First-principles data

Compound	Symmetry	Case	Theory	Remark	net magnetization [μB per atom]
tetragonal FeIn	#123	-	PBEsol	-	1.01
orthorhombic Li3O4Rh	#65	(010) biaxial strain, ε = +1%	r²SCAN	-	0.00
tetragonal Ag3Ti	#139	-	HSE06	-	0.25
orthorhombic Mn2Se4Si	#65	-	optB86b-vdW	-	0.00
cubic F6MnZr	-	(001) biaxial strain, ε = -1%	PBEsol	-	0.62
cubic CuMn3	#221	-	optB86b-vdW	-	0.35
Ca2Co3Au	R-3m	+1% biaxial strain in the (10-10) plane	HISS	-	0.83
MnNi3Ga2	P-3m1	-	LDA	-	0.64
trigonal CaF6InMn	#149	-	BLYP	-	0.44
tetragonal CrH5K2	#123	-	r²SCAN	not the ground state	0.38
monoclinic Ba2Er2O5	#12	(010) biaxial strain, ε = +0.75%	PBEsol	-	0.67
orthorhombic AlCuTi	#74	-	optB86b-vdW	-	0.32
tetragonal CaCrMnP2	#119	+3% biaxial strain in (100), no Poisson relaxation	SCAN+rVV10	-	0.79
Sr2CrNbO6	C2/m	+2% uniaxial strain along [010]	PBEsol	not the ground state	0.30
hexagonal CoGeTi	#194	same cell size and shape as MnCoGe	HSE06	-	0.50
cubic Co4HfV3	#229	-	r2SCAN-L	-	0.90
MnFeAuAl3	I4/mmm	-	PBEsol+SOC	-	0.34
Mn2AlB2 MAB phase	Cmmm	+3% biaxial strain in the (001) plane, other dimensions held	HSEsol	doubtful: the cell isn't fully relaxed	1.05
D022 VPd3	I4/mmm	+4.5% shear strain between [100] and [001]	WC	-	0.12
orthorhombic AlNi5	#65	-	MS-B86bl	-	0.35
Fe2Zn2OTe3	C222	-	HISS	doubtful: it relaxed to a cell whose proportions differ from the given one's by over 8%	0.00
monoclinic BaCoOS	#11	-	r²SCAN	-	0.00
hexagonal Co2Mn3O8	#186	-	PBEsol	not the ground state	0.85
orthorhombic S8SnTa2V	#25	-	r2SCAN+rVV10	doubtful	0.16
tetragonal CoCu2Se4Si	#121	-	HISS	not the ground state	0.38
Co4Al3Ge	Pmmm	-	r²SCAN	-	0.23
rhombohedral CoI6Na2Sn	#146	-	HSE06	doubtful: the run may have ended in a false, metastable or unconverged electronic or spin state	0.17
monoclinic S5SeV2Zr	#8	-	HSE06	-	0.24
monoclinic S4VZr	#10	-	AM05+SOC	-	0.17
trigonal IrO6RuSr	#149	-	r²SCAN	doubtful	0.11
tetragonal FeHgPt2	#123	-	PBEsol+SOC	-	0.89
cubic Mn3Si	#223	-	LDA	-	0.26